First-principles data

We ran PBEsol on Na₂LiNb₃Rh₃In₃ (Imm2, orthorhombic) (remark: doubtful) and found that its static ε_r is 43.3. We ran PBEsol on Al₇P₄Sb₂As (P1, triclinic) and found that its static ε_r is 11.9. When Zn₆SiGe₂O₁₂ (P1, triclinic) is calculated with r²SCAN, the static ε_r is 7.6. When Al₃InAsSb₃ (Cm, monoclinic) is calculated with PBEsol (remark: doubtful), the static ε_r is 14.7. We ran PBEsol on rock-salt SrTe and found that its static ε_r is 11.5. We ran PBEsol on RbBaRhF₆ (F-43m, cubic) and found that its static ε_r is 14.4. When Ti3Si5C8 (R3m) is calculated with r²SCAN, the static ε_r is 16.2. We ran PBEsol on RbLi2AcBi2 (P-3m1) (remark: doubtful) and found that its static ε_r is 21.7. We ran PBEsol on IrPTe (P2₁/c, monoclinic) (remark: doubtful) and found that its static ε_r is 23.6. When Cd2BiSbO6 (R3) is calculated with PBEsol, the static ε_r is 20.6. We ran PBEsol on YScIn₂N₄ (I-4m2, tetragonal) and found that its static ε_r is 57.0. We ran PBEsol on K₃NaAg₂SbBi (Pm, monoclinic) (remark: doubtful) and found that its static ε_r is 15.0. When ordered CdSe₀.₅S₀.₅ (P-4m2, tetragonal) is calculated with PBEsol (remark: doubtful), the static ε_r is 11.7. When CuAgB₂Se₄ (I-4, tetragonal) is calculated with PBEsol, the static ε_r is 11.1. We ran PBEsol on NaAg₃ZrSe₂S₂ (Cmm2, orthorhombic) and found that its static ε_r is 7.6. When BeZnSeTe (P3m1, trigonal) is calculated with PBEsol, the static ε_r is 9.4. When RbZn₂BO₃Cl₂ (R32, rhombohedral) is calculated with PBEsol, the static ε_r is 5.1. We ran r²SCAN on Na₂WO₄ (R-3, rhombohedral) and found that its static ε_r is 4.2. Measurements on Na2WO4 (Fd-3m) find a static permittivity of 5.8 (ceramic, microwave frequency, cold sintered, >92% dense). We ran PBEsol on Zn₃Al₃AsP₂S₃ (Cm, monoclinic) and found that its static ε_r is 10.2. We ran PBEsol on Cd₂Hg₂SiGeSe₈ (C2, monoclinic) (remark: doubtful) and found that its static ε_r is 14.6. We ran r²SCAN+D3(BJ) on B₇N₄P₃ (Imm2, orthorhombic) (remark: doubtful) and found that its static ε_r is 9.4. When Ca₃Hf₂TiIr₃Ga₃ (Imm2, orthorhombic) is calculated with PBEsol (remark: doubtful), the static ε_r is 38.5. We ran r²SCAN on NaH₃Si₂O₆ (Fdd2, orthorhombic) and found that its static ε_r is 5.0. We ran PBEsol on Na₂ThAs₂ (P-3m1, trigonal) and found that its static ε_r is 21.8.